* OH-terminated amorphous HfO₂ (6.7 OH nm⁻²), reaction [C2F3O2]* + HfCl4 → Cl* + [C2F3O2]HfCl3* at a full inhibitor layer of CF3COOH (bound by CF3COOH + OH* → C2O2F3* + H2O; 4.2 per nm²), less one molecule per cell,, 1.19 nm² cell: r2SCAN+rVV10 (remark: not checked against measurements; an unconfirmed saddle; one patch of a glass that a learned potential made) transition-state energy (relative to the separated reactants) -0.14 eV, activation barrier (from the adsorbed state) 0.67 eV
* nitrogen substituting for oxygen in amorphous indium gallium zinc oxide (In:Ga:Zn = 3:1:1), at an O site originally bonded to Ga at 1.87 Å, In at 2.18 Å, In at 2.25 Å, In at 2.30 Å: DD-PBE0 (remark: a learned potential made the glass; not checked against measurements, and a related check on crystals missed; a single hole may be bound too weakly; one site in one model) transition level below conduction band (+1/0) 1.25 eV, transition level below conduction band (0/-1) 1.36 eV, transition level above valence band (+1/0) 1.75 eV, transition level above valence band (0/-1) 1.65 eV
* amorphous SiO₂ with a surface OH concentration of 4.1 per nm², reaction O-H* + O-AlCl2* → (O)2AlCl* + HCl (later ligand exchange; following O-H* + AlCl3 → O-AlCl2* + HCl; the grafted Al is bonded to one O and one OH of the surface), 1.45 nm² cell: RPBE//r2SCAN+rVV10 (remark: r2SCAN+rVV10 missed its lab check on barriers; one patch of a glass that a learned potential made; other bonds change too) reverse barrier (from the adsorbed products) 0.31 eV, overall barrier (largest rise from any state to a later one, desorption included) 1.41 eV
* amorphous mixed oxide of indium, gallium and zinc in the atomic proportions 2:1:2, Zn atom (bonded to 4 O at 1.90 to 2.08 Å) (the lower in coupling of 2 such), defect-free, quenched sample 4: r²SCAN (remark: such values missed their lab check; a learned potential made the glass; the sign means little, as η is near 1) quadrupole coupling C_Q of ⁶⁷Zn -24.9 MHz, field-gradient asymmetry η 0.98
* the gas-phase dissociative electron attachment e⁻ + C2H5Cl → CH2ClCH2 + H⁻, parent molecule: chloroethane: B2GP-PLYP-D3(BJ)//ωB97X-D3(BJ) (remark: not checked against measurements) thermochemical threshold energy at 0 K 3.70 eV
* CoCp2 adsorbed on bare Ru(0001), coverage 0.99 per nm², intact: vdW-DF2 (remark: the same calculation in r2SCAN+rVV10 missed its lab check) adsorption energy (negative if bound) -0.98 eV
* interstitial O near the interface of amorphous HfO2 on amorphous In3GaZn2O8, 5.9 Å into the amorphous HfO2 from interface 1, bonded to 2 Hf + 1 O at charge +2, bonded to 3 Hf at charge -2, Fermi level at the VBM of amorphous In3GaZn2O8, against O2 molecules: r²SCAN (remark: one site in one model; not checked against measurements) formation energy (charge +1) 2.67 eV, formation energy (charge 0) 0.48 eV, formation energy (charge -1) 1.17 eV
* non-resonant production of the B⁺/H⁻ ion pair by electron impact on gaseous BH: r2SCAN-D4//ωB97X-D3(BJ) (remark: not checked against measurements) thermochemical threshold energy at 0 K 11.37 eV